Calculated properties

triclinic Cr6CN (P-1) by DFT (r2SCAN) → states at the Fermi level per eV per atom of its element (Cr 3d) 0.30, states at the Fermi level per eV per atom of its element (C 2p) 0.046, states at the Fermi level per eV per atom of its element (N 2p) 0.026
monoclinic Cu3SnBr2F6 (C2/m) by r²SCAN+U → states at the Fermi level per eV per atom of its element (Cu 3d) 0.51, states at the Fermi level per eV per atom of its element (Sn 5s) 0.036, states at the Fermi level per eV per atom of its element (Sn 5p) 0.004, states at the Fermi level per eV per atom of its element (Br 4p) 0.18, states at the Fermi level per eV per atom of its element (F 2p) 0.027
trigonal La2Rh3PdIn2 (P3m1) by DFT (r2SCAN) → states at the Fermi level per eV per atom of its element (La 5d) 0.68, states at the Fermi level per eV per atom of its element (La 4f) 0.044, states at the Fermi level per eV per atom of its element (Rh 4d) 0.42, states at the Fermi level per eV per atom of its element (Pd 4d) 0.13, states at the Fermi level per eV per atom of its element (In 5s) 0.052, states at the Fermi level per eV per atom of its element (In 5p) 0.44
monoclinic Mg2Sb (C2/m) by DFT (r2SCAN) → states at the Fermi level per eV per atom of its element (Sb 5s) 0.041, states at the Fermi level per eV per atom of its element (Sb 5p) 0.20